First-principles data

Calculations on rock-salt rubidium bromide with DFT-r2SCAN yield a net magnetic moment μ of 0.00 μB per atom.
With DFT-r2SCAN, we obtain for Ru₅WSi₄ in P4/mmm, No. 123 a net magnetic moment μ of 0.00 μB per atom.
With r2SCAN+U, we obtain for Fe₂Ba₃O₆ in Cmce, No. 64 a net magnetic moment μ of 0.00 μB per atom.
With r2SCAN+rVV10, we obtain for SiTeS in P1̄, No. 2 a net magnetic moment μ of 0.00 μB per atom.